## In4GaPb5 (P4/m), spin-orbit: if heavy
Eliashberg theory (on r2SCAN's linear response, with PBEsol's spin-orbit correction) results
coherence length ξ of the defect-free superconductor from r2SCAN, with any correction for spin-orbit interaction: 34 nm
relative width of the superconducting gap distribution on the Fermi surface in r2SCAN, with any spin-orbit coupling correction: 13 %
λep⟨(ħω)²⟩ in r²SCAN, including any correction for spin–orbit coupling: 58 meV²

## Cu2AuTaTe4 (#111), temperature: 300
Boltzmann equation in r2SCAN results
orientation-averaged phonon thermal conductivity at 300 K from r²SCAN Boltzmann transport calculations: 2.77 W m⁻¹ K⁻¹
lattice thermal conductivity along the least conductive direction at 300 K (BTE, r2SCAN): 2.62 W m⁻¹ K⁻¹
κph anisotropy ratio (max/min, 300 K, r2SCAN-BTE): 1.08
mean phonon Γ/ω at 300 K (r2SCAN BTE): 1.99 %
r2SCAN BTE coherent share of κ_lat at 300 K: 1.58 %

## TiTaB2 (#109)
r²SCAN results
volume: 10.9 A^3/atom

## Pb3Sn (#176)
r2SCAN with the coupling to phonons results
γ (r2SCAN): 16.12 mJ/(mol K²)

## Cs4KNiO4 (#14), temperature: 300
Boltzmann equation in PET-OMat, on a structure that the potential relaxed and DFT didn't results
average phonon broadening relative to mode frequency at 300 K from the BTE with a machine-learning force field: 8.53 %

## TiWC2 (P63/mmc)
r²SCAN results
formation enthalpy: -0.60 eV/atom

## Ta3O6N (#8)
HSE06 results
theoretical direct gap Eg^dir: 2.74 eV
D_calc: 7.88 g/cc
formation energy with respect to competing phases: 14 meV/atom

## MgSn6O12 (#148)
r2SCAN, from the optical spectrum results
Drude plasma energy ħω_p: 2.70 eV

## ZnGe2Se(0001) (#160)
r2SCAN+rVV10 results
remark: may be polar
E_surf: 0.89 J/m²

## CaV2O4 (P2/c)
harmonic phonons (r2SCAN+U, with PBEsol+U's Born charges) results
lowest ω_opt(Γ) (r2SCAN+U, < 0 if imaginary): 64 cm-1
highest zone-centre mode frequency from r²SCAN+U, neglecting LO–TO splitting: 664 cm-1
lowest phonon frequency at cell-doubling wave vectors (r2SCAN+U, negative if imaginary): 42 cm-1
lowest phonon frequency ω_min in r2SCAN+U (negative if imaginary, otherwise set to 0): 0 cm-1
maximum phonon frequency ω_max calculated with r²SCAN+U: 669 cm-1
r²SCAN+U mean phonon frequency ⟨ω⟩: 366 cm-1

## stannite Cu2CdGeSe4 (I-42m)
r²SCAN results
lattice thermal conductivity along the most conductive direction at 300 K (BTE, r2SCAN): 4.32 W m⁻¹ K⁻¹

## ThCr2Si2-type SmNi2As2
r2SCAN+rVV10 results
transport spin polarisation Pt (negative for minority spin): 0.00 %
root mean square Fermi velocity: 5.98 10⁵ m/s
min. plasma freq. over all directions: 4.18 eV
resistivity–mean free path product: 15.3 10⁻¹⁶ Ω m²
ρλ along the best axis: 12.5 10⁻¹⁶ Ω m²
ρλ along the worst axis: 17.2 10⁻¹⁶ Ω m²